{"compound": "Co4Na3S8", "space_group": "P-3m1", "method": "DFT-PBE", "total magnetic moment per atom [Bohr magnetons per atom]": 0.0}
{"compound": "Ba5K2Sb4", "space_group": "P-42m", "method": "DFT (r2SCAN)", "total magnetic moment per atom [Bohr magnetons per atom]": 0.0}
{"compound": "TlInS2", "space_group": "Cmc21", "method": "r2SCANh", "total magnetic moment per atom [Bohr magnetons per atom]": 0.0}
{"compound": "Cs2Sn5S11", "space_group": "P1", "method": "DFT (r2SCAN)", "total magnetic moment per atom [Bohr magnetons per atom]": 0.0}
{"compound": "CrMnSb", "space_group": "F-43m", "method": "r2SCAN+rVV10", "total magnetic moment per atom [Bohr magnetons per atom]": 0.1}
{"compound": "Au2BrCs3", "space_group": "Cmcm", "method": "r2SCAN+rVV10", "total magnetic moment per atom [Bohr magnetons per atom]": 0.0}
{"compound": "Al2MgSe4", "space_group": "P3m1", "method": "hybrid DFT (HSE06)", "total magnetic moment per atom [Bohr magnetons per atom]": 0.0}
{"compound": "NdSb4Sn4", "space_group": "P-3m1", "method": "DFT-PBEsol", "remark": "4f moments left out", "total magnetic moment per atom [Bohr magnetons per atom]": 0.0}
{"compound": "Be2H7La", "space_group": "P41212", "method": "r2SCANh", "total magnetic moment per atom [Bohr magnetons per atom]": 0.0}
{"compound": "CdP2", "space_group": "I4122", "method": "r2SCAN+rVV10", "total magnetic moment per atom [Bohr magnetons per atom]": 0.0}
{"compound": "Mo3HSI3", "space_group": "C2/m", "method": "DFT (r2SCAN)", "total magnetic moment per atom [Bohr magnetons per atom]": 0.0}
{"compound": "CsKO14Pa2Si4", "space_group": "Amm2", "method": "DFT (r2SCAN)", "total magnetic moment per atom [Bohr magnetons per atom]": 0.0}
{"compound": "V5MoSi2", "space_group": "P42/nnm", "method": "DFT-PBE", "total magnetic moment per atom [Bohr magnetons per atom]": 0.0}
{"compound": "CCrHf", "space_group": "P4/nmm", "method": "DFT (r2SCAN)", "total magnetic moment per atom [Bohr magnetons per atom]": 0.0}
{"compound": "Be3C3MgSi", "space_group": "R3m", "method": "DFT (r2SCAN)", "total magnetic moment per atom [Bohr magnetons per atom]": 0.0}
{"compound": "AsLaS", "space_group": "Pnma", "method": "DFT (r2SCAN)", "total magnetic moment per atom [Bohr magnetons per atom]": 0.0}